Computed values

Mn4Co3Fe (P4/mmm) / PET-OMat-S (machine-learned potential) / volume: 11.4 Å³/atom
elemental nitrogen (P63/mmc), -1% (0001) biaxial strain / rev-vdW-DF2 (remark: doubtful) / hole mass (harmonic mean over directions): 3.404 m_e
Ta2MoSi2C5 (P3m1) / PET-OMat-S (machine-learned potential) / energy of formation: 0.11 eV/atom
WCrPd6 (Pmm2), constrained to the WCrNi6 lattice / GGA-PBEsol / density of states within about 0.4 eV of the Fermi level: 0.663 states/eV per atom / largest spin moment on one atom: 1.516 μB
PbZrN2 (R-3m) / evGW0@r²SCAN / theoretical band gap: 0.29 eV
Ti3IrCo2 (P-3m1) / GGA-PBEsol / net moment: 0.39 μB/atom
Ga2TeS (P3m1), P3m1 order with 17% unlike pairs / MACE-MPA-0+D3(BJ) (machine-learned potential) / energy relative to the P-3m1 order with 0% unlike pairs: 0.213 meV/atom
CaAlBSnO6 (R3) / PET-OMat-S (machine-learned potential) / elastic constant C44: 34.26 GPa / Poisson's ratio (Hill average): 0.359 / longitudinal speed of sound in a polycrystal: 5.864 km/s / transverse speed of sound in a polycrystal: 2.750 km/s / elastic Debye temperature: 399.1 K